DFT results

r2SCAN + spin-orbit coupling run on Nb2MoO8 [P1], holes finished: Seebeck coefficient at 300 K (doping 1e+18 per cm³) = 664 μV/K, Seebeck coefficient at 300 K (doping 1e+19 per cm³) = 466 μV/K, Seebeck coefficient at 300 K (doping 1e+20 per cm³) = 270 μV/K, Seebeck coefficient at 300 K (doping 1e+21 per cm³) = 96 μV/K
r2SCAN + spin-orbit coupling run on BaGeF6 [R-3m], holes finished: Seebeck coefficient at 300 K (doping 1e+18 per cm³) = 664 μV/K, Seebeck coefficient at 300 K (doping 1e+19 per cm³) = 466 μV/K, Seebeck coefficient at 300 K (doping 1e+20 per cm³) = 271 μV/K, Seebeck coefficient at 300 K (doping 1e+21 per cm³) = 104 μV/K
r2SCAN + spin-orbit coupling run on Cu2HgSnTe3Se [Cm], holes (remark: The undoped crystal's own electrons and holes change the coefficient by 10 μV/K or more up to 10²⁰ per cm³ at 300 K, up to 10²⁰ at 600 K and up to 10²⁰ at 900 K, and the second set's often at heavier doping and lower temperature too. Those values, of which some even have their sign reversed, hang on the overlap, and on giving electrons and holes the same relaxation time. r2SCAN can close a real gap. HSE06 gives these bands a gap of 0.15 eV) finished: Seebeck coefficient at 300 K (doping 1e+18 per cm³) = 8 μV/K, Seebeck coefficient at 300 K (doping 1e+19 per cm³) = 12 μV/K, Seebeck coefficient at 300 K (doping 1e+20 per cm³) = 38 μV/K, Seebeck coefficient at 300 K (doping 1e+21 per cm³) = 40 μV/K
r2SCAN + spin-orbit coupling run on Cu3PO4 [P-43m], electron carriers (remark: The undoped crystal's own electrons and holes change the coefficient by 10 μV/K or more up to 10²⁰ per cm³ at 300 K, up to 10²⁰ at 600 K and up to 10²⁰ at 900 K, and the second set's often at heavier doping and lower temperature too. Those values, of which some even have their sign reversed, hang on the overlap, and on giving electrons and holes the same relaxation time. r2SCAN can close a real gap. HSE06 gives these bands a gap of 1.15 eV) finished: Seebeck coefficient at 300 K (doping 1e+18 per cm³) = 11 μV/K, Seebeck coefficient at 300 K (doping 1e+19 per cm³) = 10 μV/K, Seebeck coefficient at 300 K (doping 1e+20 per cm³) = 5 μV/K, Seebeck coefficient at 300 K (doping 1e+21 per cm³) = -15 μV/K
HSE06 + spin-orbit coupling run on SrAl4O7 [C2/c], holes finished: Seebeck coefficient at 300 K (doping 1e+18 per cm³) = 684 μV/K, Seebeck coefficient at 300 K (doping 1e+19 per cm³) = 486 μV/K, Seebeck coefficient at 300 K (doping 1e+20 per cm³) = 286 μV/K, Seebeck coefficient at 300 K (doping 1e+21 per cm³) = 72 μV/K
HSE06 + spin-orbit coupling run on C6H4N10S2Zn [C2/c], electron carriers finished: Seebeck coefficient at 300 K (doping 1e+18 per cm³) = -600 μV/K, Seebeck coefficient at 300 K (doping 1e+19 per cm³) = -402 μV/K, Seebeck coefficient at 300 K (doping 1e+20 per cm³) = -212 μV/K, Seebeck coefficient at 300 K (doping 1e+21 per cm³) = -68 μV/K
r2SCAN + spin-orbit coupling run on BaAl(BO3)F2 [P-62c], holes (remark: The holes are so heavy that they may hop rather than move in bands, which the calculation assumes) finished: Seebeck coefficient at 300 K (doping 1e+18 per cm³) = 808 μV/K, Seebeck coefficient at 300 K (doping 1e+19 per cm³) = 609 μV/K, Seebeck coefficient at 300 K (doping 1e+20 per cm³) = 410 μV/K, Seebeck coefficient at 300 K (doping 1e+21 per cm³) = 211 μV/K
r2SCAN + spin-orbit coupling run on SrP [P-62m], electron carriers (remark: The undoped crystal's own electrons and holes change the coefficient by 10 μV/K or more up to 10¹⁸ per cm³ at 900 K, and the second set's often at heavier doping and lower temperature too. Those values hang on the gap, and on giving electrons and holes the same relaxation time. r2SCAN usually makes a gap too narrow. HSE06 gives these bands a gap of 1.12 eV) finished: Seebeck coefficient at 300 K (doping 1e+18 per cm³) = -416 μV/K, Seebeck coefficient at 300 K (doping 1e+19 per cm³) = -226 μV/K, Seebeck coefficient at 300 K (doping 1e+20 per cm³) = -85 μV/K, Seebeck coefficient at 300 K (doping 1e+21 per cm³) = -44 μV/K
r2SCAN + spin-orbit coupling run on InSb, electron carriers (remark: The undoped crystal's own electrons and holes change the coefficient by 10 μV/K or more up to 10¹⁸ per cm³ at 600 K and up to 10¹⁹ at 900 K, and the second set's often at heavier doping and lower temperature too. Those values hang on the gap, and on giving electrons and holes the same relaxation time. r2SCAN can close a real gap. HSE06 gives these bands a gap of 0.12 eV) finished: Seebeck coefficient at 300 K (doping 1e+18 per cm³) = -68 μV/K, Seebeck coefficient at 300 K (doping 1e+19 per cm³) = -33 μV/K
r2SCAN + spin-orbit coupling run on MgBeTe2 [Pmn21], electron carriers finished: Seebeck coefficient at 300 K (doping 1e+18 per cm³) = -381 μV/K, Seebeck coefficient at 300 K (doping 1e+19 per cm³) = -195 μV/K, Seebeck coefficient at 300 K (doping 1e+20 per cm³) = -86 μV/K, Seebeck coefficient at 300 K (doping 1e+21 per cm³) = -30 μV/K
HSE06 + spin-orbit coupling run on Mg2ZnP2 [P3m1], electron carriers finished: Seebeck coefficient at 300 K (doping 1e+18 per cm³) = -483 μV/K, Seebeck coefficient at 300 K (doping 1e+19 per cm³) = -288 μV/K, Seebeck coefficient at 300 K (doping 1e+20 per cm³) = -117 μV/K, Seebeck coefficient at 300 K (doping 1e+21 per cm³) = -44 μV/K
r2SCAN + spin-orbit coupling run on RbC4N5 [P21/c], electron carriers (remark: The electrons are so heavy that they may hop rather than move in bands, which the calculation assumes) finished: Seebeck coefficient at 300 K (doping 1e+18 per cm³) = -705 μV/K, Seebeck coefficient at 300 K (doping 1e+19 per cm³) = -507 μV/K, Seebeck coefficient at 300 K (doping 1e+20 per cm³) = -307 μV/K, Seebeck coefficient at 300 K (doping 1e+21 per cm³) = -99 μV/K
r2SCAN + spin-orbit coupling run on CaBi6O4(PO4)4 [P-1], electrons finished: Seebeck coefficient at 300 K (doping 1e+18 per cm³) = -663 μV/K, Seebeck coefficient at 300 K (doping 1e+19 per cm³) = -465 μV/K, Seebeck coefficient at 300 K (doping 1e+20 per cm³) = -269 μV/K, Seebeck coefficient at 300 K (doping 1e+21 per cm³) = -89 μV/K
r2SCAN + spin-orbit coupling run on Cu2CdSnTe2S2 [Fmm2], holes (remark: The undoped crystal's own electrons and holes change the coefficient by 10 μV/K or more up to 10¹⁹ per cm³ at 300 K, up to 10²⁰ at 600 K and up to 10²⁰ at 900 K, and the second set's often at heavier doping and lower temperature too. Those values, of which some even have their sign reversed, hang on the gap, and on giving electrons and holes the same relaxation time. r2SCAN usually makes a gap too narrow. HSE06 gives these bands a gap of 0.53 eV) finished: Seebeck coefficient at 300 K (doping 1e+18 per cm³) = -27 μV/K, Seebeck coefficient at 300 K (doping 1e+19 per cm³) = 206 μV/K, Seebeck coefficient at 300 K (doping 1e+20 per cm³) = 120 μV/K, Seebeck coefficient at 300 K (doping 1e+21 per cm³) = 64 μV/K
HSE06 + spin-orbit coupling run on SrHfF6 [P21/c], holes (remark: The holes are so heavy that they may hop rather than move in bands, which the calculation assumes) finished: Seebeck coefficient at 300 K (doping 1e+18 per cm³) = 819 μV/K, Seebeck coefficient at 300 K (doping 1e+19 per cm³) = 620 μV/K, Seebeck coefficient at 300 K (doping 1e+20 per cm³) = 422 μV/K, Seebeck coefficient at 300 K (doping 1e+21 per cm³) = 222 μV/K
r2SCAN + spin-orbit coupling run on GaAlO3 [Pna21], electrons finished: Seebeck coefficient at 300 K (doping 1e+18 per cm³) = -359 μV/K, Seebeck coefficient at 300 K (doping 1e+19 per cm³) = -173 μV/K, Seebeck coefficient at 300 K (doping 1e+20 per cm³) = -50 μV/K